{"compound": "V7Sn", "space_group": "I4/mmm", "system": "(100) surface, 6.4 Å film", "method": "hybrid DFT (HSE06)", "density of states within about 0.2 eV of the Fermi level [states/eV per atom]": 1.040}
{"compound": "YSc2Sb3", "system": "(100)-cut slab, about 8 Å thick ({110} on the underlying cubic axes), with Er for the outermost Y", "method": "DFT (PBEsol)", "density of states within about 0.2 eV of the Fermi level [states/eV per atom]": 0.936, "spin polarisation near the Fermi level [%]": -65.65, "largest spin moment on one atom [μB]": 2.440}
{"compound": "tetragonal IrRh8", "space_group": "I4/mmm, No. 139", "system": "(001)-oriented surface, 5.7 Å film", "method": "r²SCAN+D3(BJ)+SOC", "density of states within about 0.2 eV of the Fermi level [states/eV per atom]": 1.417}
{"compound": "orthorhombic Rh2B", "space_group": "Pnnm, No. 58", "system": "(001)-oriented surface, 6.3 Å film", "method": "hybrid DFT (HSE06)", "density of states within about 0.2 eV of the Fermi level [states/eV per atom]": 0.558}
{"compound": "tetragonal Co5Ga4Al", "space_group": "P4/mmm, No. 123", "system": "(110)-oriented surface, 8.0 Å film", "method": "DFT (r2SCAN)", "density of states within about 0.2 eV of the Fermi level [states/eV per atom]": 0.623}
{"compound": "tetragonal HfCuGe2", "space_group": "P4/nmm, No. 129", "system": "(100)-oriented surface, 7.5 Å film", "method": "r²SCAN+SOC", "density of states within about 0.2 eV of the Fermi level [states/eV per atom]": 0.575}
{"compound": "SrCuZnGe2", "system": "(100)-cut slab, about 9 Å thick (on the ordered crystal's own axes), with Cd for the outermost Zn", "method": "hybrid DFT (HSE06)", "density of states within about 0.2 eV of the Fermi level [states/eV per atom]": 0.392}
{"compound": "cubic CoNiAs", "space_group": "F-43m, No. 216", "system": "(110)-oriented surface, 9.5 Å film", "method": "DFT-LDA", "density of states within about 0.2 eV of the Fermi level [states/eV per atom]": 0.671}
{"compound": "trigonal RuRhCoAl", "space_group": "P3m1, No. 156", "system": "(11-20)-oriented surface, 8.2 Å film", "method": "hybrid DFT (HSE06)", "density of states within about 0.2 eV of the Fermi level [states/eV per atom]": 0.327, "spin polarisation near the Fermi level [%]": -7.52, "largest spin moment on one atom [μB]": 2.385}
{"compound": "TaIrNiZn", "space_group": "I-4m2", "system": "(100) surface, 7.8 Å film", "method": "hybrid DFT (HSE06)", "density of states within about 0.2 eV of the Fermi level [states/eV per atom]": 0.440}
{"compound": "cubic YbSn3", "space_group": "Pm-3m, No. 221", "system": "(111)-oriented surface, 8.0 Å film", "method": "DFT (PBEsol)", "density of states within about 0.2 eV of the Fermi level [states/eV per atom]": 0.548}
{"compound": "Mg5Zn", "space_group": "P4/mmm", "system": "(110) surface, 4.5 Å film", "method": "hybrid DFT (HSE06)", "density of states within about 0.2 eV of the Fermi level [states/eV per atom]": 0.511}